Simulation summary

Within rev-vdW-DF2, SiH2(NEt2)2 adsorbed on bare CoSi2(111), ending in a Si-Co-Si trilayer (coverage 0.91 per nm², intact) (remark: partly dissociated, with a bond stretched by over 18%; at best metastable, as a reacted form is lower in r2SCAN+rVV10) is found to have a closest bonding distance of adsorbate Si to surface Co of 2.34 Å.